Calculated properties

a-InGaZnO (In:Ga:Zn = 3:2:1), O atom (bonded to 3 In and 1 Ga; 3.82 Å from the defect) at an O vacancy holding two H (charge 0; as two H on metals; the missing O was bonded to 1 In and 2 Ga; nearest metals Ga at 2.1 Å, In at 2.1 Å, Ga at 2.4 Å, Ga at 3.2 Å and In at 3.7 Å); r²SCAN (remark: such values missed their lab check; a learned potential made the glass); C_Q(¹⁷O): 2.35 MHz; EFG tensor asymmetry: 0.78
aqueous species MoO3(HPO4)²⁻, tetrahedral, singlet, ligand bound by 1 phosphoryl O, protonated at phosphoryl O; ligand, in any protonation state: phosphate; B3LYP-D4/C-PCM with no outer waters; O–H bond length of the H with the most positive partial charge: 0.972 Å; zero-point energy: 93.6 kJ mol⁻¹; CN(Mo): 4
zinc-blende gallium monophosphide, (Si_Ga–Si_Ga) defect complex, charge +1, spin 1/2, about C2v symmetry, nucleus: P with 2 Si at 2.30 to 2.31 Å and 2 Ga at 2.42 Å, 2.3 Å from the atom with the most spin; PBEsol on HSE06 geometries; Voronoi atomic spin population ρ: 0.108 electrons
SiH4* + Cl* → SiH3* + HCl* on Si-terminated tetragonal WSi2(112) at a precoverage of 8.0 Cl/nm², surface cell area 1.24 nm²; harmonic transition-state theory on rev-vdW-DF2 (remark: this method missed its lab check on clean surfaces' barriers; the surface itself rearranges; the layer rearranges into a lower form than its reference; the layer has a lower arrangement that the search missed; the barrier may be too high, as the path starts above the reactants' lowest state; the layer rearranges into a higher form than its reference, and a lower one may exist; may include a further rebuilding of the surface); base-10 logarithm of the per-site forward rate constant in s⁻¹ at 200 °C and unit coverages: -8.8; base-10 logarithm of the per-site forward rate constant in s⁻¹ at 300 °C and unit coverages: -5.3; base-10 logarithm of the per-site forward rate constant in s⁻¹ at 400 °C and unit coverages: -2.9
GaAlAs2 (P-4m2) with C on 3.12% of the Al sites (3.4×10²⁰ cm⁻³), ordered alloy, periodic array of neutral dopants, at the undoped r2SCAN lattice, no spin-orbit coupling; r²SCAN (remark: not checked against measurements); doping-induced valence band edge shift (aligned at the host cores): 0.003 eV; unfolded spectral weight of the valence band maximum: 99 %; C character at the top of the valence band: 0.3 %; change in CBM energy due to doping, with the host atom cores as reference: -0.039 eV; CBM spectral weight: 94 %; C character at the bottom of the conduction band: 1.2 %
ferroelectric Pca2_1 HfO2(001) film sandwiched between B-terminated TiB2(0001) electrodes under short-circuit conditions, 8 cation layers thick, AlB2-type TiB2 strained to match the film, abrupt interfaces, single domain, polarization referenced to cubic fluorite; TASK on r2SCAN+rVV10 geometries (remark: the same calculation in r2SCAN+rVV10 missed its lab check; includes any change in the interface's bonding); ΔΦB for electrons (P away from electrode − P toward electrode): -0.93 eV
a-InGaZnO (In:Ga:Zn = 1:1:2), O atom (of those within 4 Å) whose 1s level changes most at an O vacancy (charge +2); LAK ΔSCF on r2SCAN geometries (remark: not checked against measurements; a learned potential made the glass; some sites aren't minima in HSE06; most sites include a lasting rearrangement of the glass); 1-sigma scatter of the oxygen 1s core-electron binding energy shift (ΔCEBE) across 35 sites: 0.48 eV
amorphous indium-zinc oxide (5:1 In:Zn), Zn atom (bonded to 5 O at 1.93 to 2.36 Å), defect-free, melt-quenched sample 3; r²SCAN (remark: such values missed their lab check; a learned potential made the glass); ⁶⁷Zn NQCC (C_Q): 17.0 MHz; EFG tensor asymmetry: 0.46
near-interface O vacancy with 2 N substituting for 2 adjacent O in model 2 of a-SiO2 on a-InGaZnO4, d_int = 2.3 Å (in a-InGaZnO4, from interface #1); HSE06 (remark: one site in one model; shallow levels aren't counted; involves a charge at which two N have bonded as N2 or its anion; the defect moves or rebonds away from this site; includes a wider rearrangement of the stack; its depth differs with its charge); equilibrium trap charge state with EF at Ev of a-InGaZnO4: 6 e
zincite (ZnO), Zn-site Tc, charge +2, spin 1/2, about Cs symmetry, nucleus: Tc with 5 O at 1.84 to 2.15 Å, part of the defect and with the most spin; DD-PBE0 on HSE06 geometries (remark: transition-metal guests' couplings missed their lab check; the ground state is unsure; the orbital term is left out, and may be large); isotropic ⁹⁹Tc hyperfine coupling a: -346 MHz; technetium-99 anisotropic hyperfine coupling b (A∥ = a + 2b): -133 MHz
hydroxylated α-phase Al2O3(0001) at 15.3 bridging OH per nm², reaction O-H* + P(NMe2)3 → O-P(NMe2)2* + HNMe2 (first ligand exchange), 1.37 nm² supercell; HSE06-D3(BJ)//r2SCAN+rVV10; calculated band gap of the thin slab before the reaction step (surface states included): 5.65 eV; highest occupied level of the slab relative to the vacuum level before the reaction: -6.32 eV; vacuum-aligned lowest empty level of the slab before the surface reaction: -0.67 eV; calculated E_LUMO − E_HOMO of the thin slab in the TS configuration (surface states counted): 3.78 eV; calculated final-state band gap Eg of the thin slab (with surface states, without any gas-phase product): 4.62 eV; position of the slab's highest filled level on the vacuum scale following the reaction and release of any volatile product: -5.41 eV
monoclinic HfO2 (P21/c), Lu on Hf's site next to Ti on Hf's site, charge -1; r²SCAN; Bader charge on a single Hf atom at 3.1 Å from the defect centre: 2.66 e; Bader charge on a single O atom at 3.1 Å from the defect centre: -1.33 e; Bader charge on a single O atom at 3.2 Å from the defect centre: -1.34 e; Bader charge on a single O atom at 3.6 Å from the defect centre: -1.33 e; Bader charge on a single O atom at 3.8 Å from the defect centre: -1.37 e; 2-atom average of the O net atomic charge (Bader) at 4.1 Å from the defect center: -1.35 e
monoclinic zirconium(IV) oxide, Tc_Zr center, total magnetic moment 2 μB for q = -1 and 1 μB for q = -2; HISS (remark: the spin is unsure; such values missed their lab check); optical ionization energy (vertical) for electron detrapping from charge -2: 1.65 eV
O diffusion along the coincidence interface of Cu(111) with two sheets of graphene, 12:13 surface unit cell match, twist angle 16.1°, graphene strain -1.5% and -1.5%; rev-vdW-DF2 (remark: the same calculation in r2SCAN missed its lab check; an idealized interface); migration activation energy Em of the O interstitial along [-101]: 0.39 eV; migration activation energy Em of the O interstitial along [1-21]: 0.39 eV
HCOOH adsorbed on Rh(211) precovered with 1.7 (Cp) per nm², 1.78 nm² cell; rev-vdW-DF2 (remark: this method missed its lab check on clean surfaces; the search may have missed a lower arrangement of the layer); adsorption energy (negative values indicate binding): -0.98 eV
gas-phase dissociation MnCp(CO)2(PF3)⁺ → MnCp(CO)2⁺ + PF3; ωB97M-V//ωB97X-D3(BJ) (remark: not checked against measurements; the double hybrid and the other functionals disagree; a ground state's spin is unsure); dissociation energy D_0: 0.96 eV
amorphous In-Ga-Zn oxide (In:Ga:Zn = 2:1:1), O atom (bonded to 3 In and 1 Ga; 3.16 Å from the defect) at an O vacancy holding two H (charge 0; as two H on metals; the missing O was bonded to 3 In; nearest metals In at 1.9 Å, In at 2.1 Å, In at 2.3 Å, In at 3.1 Å and Ga at 3.4 Å); HSE06 on r2SCAN geometries (remark: such values missed their lab check; a learned potential made the glass); C_Q(¹⁷O): -2.39 MHz
F-terminated amorphous SiO2 (4.1 F nm⁻²), Hf atom (bonded to 4 N, and to O of the surface) of intact adsorbed Hf(NEt2)4, surface coverage 0.69 nm⁻²; PBEsol ΔSCF on r2SCAN+rVV10 geometries (remark: not checked against measurements; one small patch, and a learned potential made the glass; the surface is metastable, as it has a lower form; less sure for a transition metal in a compound); core-level Hf 4f7/2 binding-energy shift (relative to Hf bonded to 4 N in gaseous Hf(NEt2)4): 1.06 eV
β-gallium sesquioxide (C2/m, monoclinic), (Be_Ga–Sn_Ga) defect complex, charge 0, at a 4-fold site of Ga and a 6-fold site of Ga, Cs symmetry, atom: the defect's Be, with 4 O as neighbours; HSE06 at r2SCAN's lattice; Einstein wavenumber ν̃_E in the stiffest direction with the remaining atoms held fixed: 731 cm-1
isolated neutral Re–Ir atom pair, positive sign corresponds to δ+ on Ir, lowest electronic state obtained; scalar-relativistic r2SCAN; dipole moment at a separation of 1.6 Å: -0.25 D; dipole moment at a separation of 1.8 Å: -0.59 D; dipole moment at a separation of 2 Å: -1.27 D
a-InGaZnO4 model prepared by cooling at 3 K/ps, In atom (bonded to 6 O; 3.86 Å from the defect) at an O vacancy (charge 0; the missing O was bonded to 1 In, 1 Ga and 1 Zn; nearest metals Zn at 1.5 Å, In at 1.6 Å, Ga at 2.6 Å, Ga at 3.3 Å and In at 3.7 Å); r²SCAN (remark: such values missed their lab check, which had only other elements; a learned potential made the glass); ¹¹⁵In NQCC (C_Q): 103 MHz; EFG tensor asymmetry: 0.77
moly disilicide, (3 3 -2) face, C11b structure, unreconstructed, vicinal to (110), third lowest-energy step-edge termination in PBEsol at chemical potentials midway between the elemental limits, least-coordinated atom Mo (5 neighbours), 1 Si atom per period short of bulk and terraces; GGA-PBEsol (remark: not checked against measurements); E_surf (chemical potentials midway between the pure elements' limits): 2.85 J m-2
Mo2C (Pbcn), B migration by the interstitial mechanism; r2SCAN+rVV10 on rescaled r2SCAN geometries (remark: not checked against measurements); [001] migration barrier ΔE_mig without zero-point vibrational energy (ZPVE): 2.22 eV; diffusion barrier along [001] with r2SCAN zero-point correction: 2.19 eV
cubic zinc monoselenide (F-43m, cubic), Se-site As at the 30° Zn-core Shockley partial, Burgers vector 1/6⟨112⟩, line along ⟨110⟩, glide plane (111), core structure: glide set, unreconstructed, one defect per 16.0 Å of line; r²SCAN (remark: not checked against measurements); charge transition level ε(0/-1) in the bulk, relative to the VBM: 0.28 eV
gaseous AsH(NEtMe)2, name: bis(ethylmethylamino)arsine; G0W0@ωB97X-D3(BJ)//ωB97X-D3(BJ); electron binding energy of occupied level 1, numbered downward from the highest with degenerate levels taken together: 7.9 eV; electron binding energy of occupied level 2, numbered downward from the highest with degenerate levels taken together: 8.9 eV; electron binding energy of occupied level 3, numbered downward from the highest with degenerate levels taken together: 9.5 eV; electron binding energy of occupied level 4, numbered downward from the highest with degenerate levels taken together: 11.9 eV; electron binding energy of occupied level 5, numbered downward from the highest with degenerate levels taken together: 12.5 eV; electron binding energy of occupied level 6, numbered downward from the highest with degenerate levels taken together: 13.1 eV
second transition state in the aqueous cleavage of the Ge-Ge bond of Ge(GeH3)(OH)2-GeH3 (a cluster model of germanium) by F⁻, 1 further explicit water, etchant at 1 mol/L, associative path; at this point: Ge-Ge breaks; ωB97M-V/SMD//B3LYP-D4; Wiberg bond order between the central Ge and the leaving Ge: 0.11; q_IAO(central Ge): 1.36 e; charge of the departing Ge atom in the intrinsic atomic orbital basis: -0.38 e
reaction Al(CH3)3* → Al(CH3)2* + CH3* on Al/Ir-terminated IrAl(110) precovered with 7.8 CH3 per nm², surface cell area 1.02 nm²; optB88-vdW//rev-vdW-DF2 (remark: the same calculation in rev-vdW-DF2 missed its lab check on clean surfaces' barriers; the surface itself rearranges; the layer rearranges into a higher form than its reference, and a lower one may exist; getting through the layer probably has a higher barrier; no saddle was found on the path); peak energy of the proposed reaction pathway with respect to the gaseous reactant: 1.23 eV
NbN (P-6m2), Pt migration by the vacancy mechanism, on N's site, paired with a vacancy of N; r²SCAN; net Bader charge of the Pt atom in the transition state: -0.99 e; local magnetic moment on Pt in the transition state: 0 μB; V_rel (saddle point): 19.2 Å³; d_min(Pt-N) at the TS: 2.11 Å; d_min(Pt-Nb) at the TS: 2.37 Å
clean Ge(100)-p(2×2) surface with asymmetric dimers, Al atom (bonded to 2 C and Cl, and to Ge of the surface) of intact adsorbed AlMe2Cl, surface coverage 0.78 nm⁻²; HSE06 ΔSCF on r2SCAN+rVV10 geometries (remark: not checked against measurements; at best metastable, as a reacted form is lower); Al 2p3/2 core-electron binding energy shift (ΔCEBE) relative to Al attached to 2 C and Cl in an isolated (CH3)2AlCl molecule: -2.83 eV
metal-insulator-metal stack (monoclinic HfO2(001), TaN(001) electrodes), interstitial O (3.4 Å into the electrode from the electrode's outer plane; nearest its centre are O at 0.0 Å, Ta at 2.0 Å and Ta at 2.0 Å) in a stack; PBEsol on r2SCAN geometries (remark: atoms' shifts narrowly missed their lab check; one small model of the interface; the stack has a lower, rebuilt form; includes a wider rearrangement of the stack); defect-induced chemical shift of the tantalum 4f binding energy (initial state, one atom, lower-valued of 2 environments at 2.0 Å from the defect centre): 0.07 eV; initial-state Ta 4f core-level shift (CLS) in binding energy due to the defect for a single atom at 2.0 Å from its centre (higher in value of 2 inequivalent sites there): 0.56 eV; average initial-state Ta 4f BE shift due to the defect for 2 atoms 2.1 Å from its center: 0.25 eV; defect-induced chemical shift of the nitrogen 1s binding energy (initial state, one atom, lower-valued of 2 environments at 2.3 Å from the defect centre): -0.66 eV; initial-state N 1s core-level shift (CLS) in binding energy due to the defect for a single atom at 2.3 Å from its centre (higher in value of 2 inequivalent sites there): -0.57 eV; change in initial-state N 1s binding energy caused by the defect at one atom 2.4 Å from its centre: -0.80 eV
bixbyite diindium trioxide, (Mo_In–Si_In) defect complex, charge +2, spin 1, on the In site with 6 O at a mean 2.19 Å and the In site with 6 O at a mean 2.19 Å, about C1 symmetry, nucleus: Si with 4 O at 1.68 to 1.70 Å, part of the defect, 3.38 Å from the atom with the most spin; PBEsol on HSE06 geometries; Voronoi atomic spin population ρ: 0.003 electrons
InN (space group P63mc) doped with 2.0×10²¹ cm⁻³ Te (6.25% of the N sublattice), non-SOC calculation, ordered array of neutral impurities, host at its undoped r2SCAN lattice constants; HSE06 on r2SCAN geometries (remark: this method missed its lab check); EF − EV: 2.303 eV; blue shift of the absorption edge: 1.922 eV; optical effective mass of electrons m*_opt: 0.523 m0; unscreened plasma energy ħω_p: 2.30 eV